When a crystal of GaAs with beryllium doping of 10^19.22 per cm³, thermally annealed at 550 °C following 650 °C growth at anion share 0.57 under hydrogen at 10^−1 bar is calculated with HSE (33% exact exchange) defect energies in mass action, the log10 of the holes per cm³ is 19.22, the log10 of the compensating charge per cm³ is 14.61 and the supersaturation is -0.198 eV.
When aluminum-doped 4H-SiC with a doping concentration of 10^18.3 cm⁻³, annealed at 1200 °C after growth at 1700 °C, an anion share of 0.5 and a hydrogen pressure of 10^−1 bar is calculated with VASP (PBEsol with hybrid band edges) (remark: hydrogen from H2 or its compound with the anion, whichever gives it the lower chemical potential), the log10 of the holes per cm³ is 16.09, the acceptor level is 0.354 eV, the log10 of the compensating charge per cm³ is 14.48, the log10 of the solubility per cm³ is 19.53 and the supersaturation is -0.868 eV.
When GaP, doped with 10^17.75 cm⁻³ C, grown at 1000 °C with anion share 0 and 10^−2 bar of hydrogen, annealed at 500 °C is calculated with HSE (33% exact exchange) defect energies in mass action, the log10 of the holes per cm³ is 17.68, the log10 of the compensating charge per cm³ is 15.1 and the supersaturation is 0.759 eV.
We ran VASP (PBEsol) on Ge, doped with 10^20.7 cm⁻³ Ga, grown at 700 °C and found that its log10 of the holes per cm³ is 20.70 and its acceptor level is 0.00790 eV.
We ran VASP (PBEsol with hybrid band edges) on MoTe$_{2}$:Nb ([Nb] = 10^20.6 cm⁻³, growth temperature 800 °C, anion share 0.6) and found that its log10 of the holes per cm³ is 20.60, its log10 of the solubility per cm³ is 20.87 and its supersaturation is -0.126 eV.
We ran VASP (PBEsol) on 850 °C-grown Ge with 10^20.03/cm³ Al doping and found that its log10 of the holes per cm³ is 20.03, its log10 of the solubility per cm³ is 20.77 and its supersaturation is -0.507 eV.
We ran VASP (PBEsol with hybrid band edges) on a crystal of BP with beryllium doping of 10^19.65 per cm³, thermally annealed at 700 °C following 1100 °C growth at anion share 0.5 under hydrogen at 10^−1 bar and found that its log10 of the holes per cm³ is 19.64, its log10 of the compensating charge per cm³ is 17.46, its log10 of the solubility per cm³ is 18.90 and its supersaturation is 0.421 eV.
When CuI:Li ([Li] = 10^18.5 cm⁻³, growth temperature 350 °C, anion share 0.75) is calculated with VASP (PBEsol with hybrid band edges), the log10 of the holes per cm³ is 19.14, the log10 of the solubility per cm³ is 21.44 and the supersaturation is -0.363 eV.
We ran VASP (PBEsol) on 4H-SiC with aluminum doping of 10^19.5 cm⁻³ for a growth temperature of 1600 °C and an anion share of 0.7 and found that its log10 of the holes per cm³ is 18.75, its log10 of the compensating charge per cm³ is 14.44 and its supersaturation is -0.421 eV.
We ran our DFT code (r2SCAN) on SnSe, doped with 10^19.55 cm⁻³ Na, grown at 300 °C with anion share 1 and found that its log10 of the holes per cm³ is 19.61, its acceptor level is 0.00104 eV, its log10 of the compensating charge per cm³ is 12.02 and its supersaturation is -0.0982 eV.
When GaAs:Zn ([Zn] = 10^19.8 cm⁻³, growth temperature 695 °C, anion share 0.9) is calculated with VASP (PBEsol with hybrid band edges), the log10 of the holes per cm³ is 19.77, the acceptor level is 0.0223 eV and the supersaturation is -0.0247 eV.
When WS$_{2}$:Nb ([Nb] = 10^20.7 cm⁻³, growth temperature 800 °C, anion share 0.7) is calculated with VASP (PBEsol with hybrid band edges), the log10 of the holes per cm³ is 20.70, the log10 of the solubility per cm³ is 20.36 and the supersaturation is 0.336 eV.
When lithium-doped CuAlS$_{2}$ with a dopant concentration of 10^18 cm⁻³, grown at 450 °C with anion and copper shares of 1 and 0.75 respectively is calculated with VASP (PBEsol with hybrid band edges), the log10 of the holes per cm³ is 15.14, the log10 of the compensating charge per cm³ is 16.28 and the supersaturation is -0.763 eV.
We ran HSE (25% exact exchange in Si, 33% in Ge) defect energies in mass action on 1000 °C-grown Si with 10^18.9/cm³ Ga doping and found that its log10 of the holes per cm³ is 18.70.
When ZnTe:As ([As] = 10^20.1 cm⁻³, growth temperature 1000 °C, anion share 0.1) is calculated with our DFT code (r2SCAN), the log10 of the holes per cm³ is 20.10, the acceptor level is 0.0447 eV, the log10 of the compensating charge per cm³ is 16.51 and the supersaturation is -0.226 eV.
When WSe$_{2}$:Ta ([Ta] = 10^20.7 cm⁻³, growth temperature 1100 °C, anion share 0.55) is calculated with HSE06 defect energies with mass action, the log10 of the holes per cm³ is 20.70 and the supersaturation is -0.200 eV.
When GaSb:Be ([Be] = 10^20.58 cm⁻³, growth temperature 700 °C, anion share 0.6) is calculated with VASP (PBEsol with hybrid band edges), the log10 of the holes per cm³ is 20.56 and the acceptor level is 0.0101 eV.
We ran our DFT code (r2SCAN) on WSe2 with 30% WS2, doped with 10^19.2 cm⁻³ Nb, grown at 950 °C with anion share 0.7 and found that its log10 of the holes per cm³ is 18.76 and its supersaturation is -0.925 eV.
When BAs:Be ([Be] = 10^18.55 cm⁻³, growth temperature 900 °C, anion share 1) is calculated with our DFT code (r2SCAN), the log10 of the holes per cm³ is 18.48 and the supersaturation is -0.443 eV.
When ZnTe:Cu ([Cu] = 10^17.55 cm⁻³, growth temperature 800 °C, anion share 0.85) is calculated with VASP (PBEsol), the log10 of the holes per cm³ is 18.85, the log10 of the compensating charge per cm³ is 12.21, the log10 of the solubility per cm³ is 20.43 and the supersaturation is -0.984 eV.
We ran VASP (PBEsol) on ZnSe:Li ([Li] = 10^19 cm⁻³, growth temperature 1000 °C, anion share 1) and found that its log10 of the holes per cm³ is 18.70 and its supersaturation is -0.670 eV.
When SnS–50% SnSe solid solution with 10^17 cm⁻³ Na doping, grown at 450 °C (anion share 1) is calculated with our DFT code (r2SCAN), the log10 of the holes per cm³ is 19.90, the log10 of the compensating charge per cm³ is 12.49, the log10 of the solubility per cm³ is 20.34 and the supersaturation is -0.591 eV.
We ran HSE (33% exact exchange) defect energies in mass action on AlSb:Zn ([Zn] = 10^18.6 cm⁻³, growth temperature 600 °C, anion share 0.55) and found that its log10 of the holes per cm³ is 18.60, its log10 of the compensating charge per cm³ is 13.42 and its supersaturation is -0.405 eV.
We ran our DFT code (r2SCAN) on GaAs with 40% GaP, doped with 10^15.4 cm⁻³ Be, grown at 600 °C with anion share 0.7 and found that its log10 of the holes per cm³ is 15.40, its acceptor level is 0.0278 eV and its supersaturation is -1.23 eV.
When GaSb:Zn ([Zn] = 10^19.82 cm⁻³, growth temperature 450 °C, anion share 0.7) is calculated with VASP (PBEsol), the log10 of the holes per cm³ is 19.82, the log10 of the compensating charge per cm³ is 12.95 and the supersaturation is -0.424 eV.
We ran our DFT code (r2SCAN) on 1200 °C-grown Si with 10^19.15/cm³ B doping and found that its log10 of the holes per cm³ is 19.15, its acceptor level is 0.0274 eV, its log10 of the solubility per cm³ is 20.15 and its supersaturation is -0.381 eV.
When AlSb–GaSb alloy (28% GaSb) doped with Zn to 10^20.7 cm⁻³, grown at 700 °C, anion share 0.7 and a hydrogen partial pressure of 10^−1 bar, with a post-growth anneal at 450 °C is calculated with our DFT code (r2SCAN), the log10 of the holes per cm³ is 20.70.
We ran VASP (PBEsol with hybrid band edges) on SnO, doped with 10^19.6 cm⁻³ Na, grown at 250 °C with anion share 1 and found that its log10 of the holes per cm³ is 19.47 and its log10 of the compensating charge per cm³ is 13.81.
We ran VASP (PBEsol with hybrid band edges) on MoSe$_{2}$–40% WSe$_{2}$ solid solution with 10^18 cm⁻³ Nb doping, grown at 1100 °C (anion share 0.65) and found that its log10 of the holes per cm³ is 17.35, its acceptor level is 0.144 eV, its log10 of the solubility per cm³ is 20.80 and its supersaturation is -1.37 eV.
When GaSe, doped with 10^17.5 cm⁻³ Be, grown at 600 °C with anion share 0 is calculated with our DFT code (r2SCAN), the log10 of the holes per cm³ is 16.72, the log10 of the solubility per cm³ is 17.08 and the supersaturation is 0.137 eV.
We ran our DFT code (r2SCAN) on 4H-SiC with gallium doping of 10^18.5 cm⁻³ for a growth temperature of 1800 °C and an anion share of 1 and found that its log10 of the holes per cm³ is 17.65, its acceptor level is 0.183 eV and its log10 of the compensating charge per cm³ is 12.24.
We ran VASP (PBEsol with hybrid band edges) on MoS$_{2}$:Ta ([Ta] = 10^19.42 cm⁻³, growth temperature 1100 °C, anion share 1) and found that its log10 of the holes per cm³ is 18.12, its acceptor level is 0.190 eV, its log10 of the solubility per cm³ is 20.47 and its supersaturation is -0.571 eV.